Compound, Symmetry, System, Functional, Remark, net magnetic moment μ [Bohr magnetons per atom]
InNi₃(10-10), P6₃/mmc, 4.6 Å film, BEEF-vdW, -, 0.24
CaMnOS(100), Cmc2₁, 9.4 Å film, r2SCAN+rVV10, not the ground state, 1.25
Mn₂VZn(110), P4/mmm, 8.2 Å film, EV93, doubtful, 0.96
TiMnIrZn, F-43m, -, DFT (r2SCAN), -, 0.94
LaTa2Fe3, P4/mmm, "(110) surface, 10.7 Å film", DFT (PBEsol), -, 0.23
Co₂Fe₂Ni(11-20), R3m, 4.9 Å film, HSE12s, -, 2.34
Br₆CsMnSc, P312, -, hybrid DFT (HSE06), -, 0.56
BCo₂Fe, -, "(010) surface slab, about 10 Å thick, with Mn for the outermost Co", hybrid DFT (HSE06), -, 1.96